aqueous [Ti(C2H5NO2)(OH)(H2O)4]²⁺, octahedral, doublet, ligand bound by 1 carboxyl O, protonated at amine N; ligand, in any protonation state: glycinate by B3LYP-D4/C-PCM with no outer waters → Ti-O(carboxy) bond length 2.068 Å, length of the Ti–O(H) bond 1.827 Å, distance from Ti to the nearest coordinated water oxygen 2.103 Å, d_max(Ti–OH2) 2.210 Å